Computed values

* WSeTe (P6_3mc), two-dimensional (2D) nanosheet, 1 layer thick: PET-MAD-S 1.6+D3(BJ) (machine-learned potential) cleavage energy Ecl 0.44 J m⁻²
* VSnSe4 (vanadium tin selenide) (P2/m), two-dimensional (2D) nanosheet, 2-layer stack: PBE+D3(BJ) cleavage energy Ecl 0.48 J m⁻²
* HfZrS4 (hafnium zirconium sulfide) (C2/m), two-dimensional (2D) nanosheet, 2-layer stack: MACE-MPA-0+D3(BJ) (machine-learned potential) cleavage energy Ecl 0.40 J m⁻²
* TiSn2Se6 (C2/m), sheet, 2 layers: PBE+D3(BJ) cleavage energy Ecl 0.41 J m⁻²